Simulation summary

According to r2SCAN, PdRuNiTa (Pmmm) has a magnitude of CQ(Ni) of 7.62 MHz, a highest pure quadrupole resonance frequency of nickel of 3.83 MHz, an electric field gradient Vzz at Ru of -6.66 ×10²¹ V/m², a quadrupole asymmetry parameter for ruthenium of 0.30, a magnitude of CQ(Ru) of 74.1 MHz and a highest pure quadrupole resonance frequency of ruthenium of 21.8 MHz.
According to r2SCAN, Bi2PdSc6 (P-62m) has a magnitude of CQ(Bi) of 20.6 MHz and a highest pure quadrupole resonance frequency of bismuth of 3.43 MHz.
According to r2SCAN, NbTi (P4/nmm) has a magnitude of CQ(Nb) of 16.6 MHz and a highest pure quadrupole resonance frequency of niobium of 2.71 MHz.
At the r2SCAN level, SrZrPt2Ga2 (P-3m1) shows a magnitude of CQ(Zr) of 12.9 MHz, a highest pure quadrupole resonance frequency of zirconium of 3.88 MHz, an electric field gradient Vzz at Ga of 14.0 ×10²¹ V/m², a quadrupole asymmetry parameter for gallium of 0.00, a magnitude of CQ(Ga) of 57.7 MHz and a highest pure quadrupole resonance frequency of gallium of 28.8 MHz.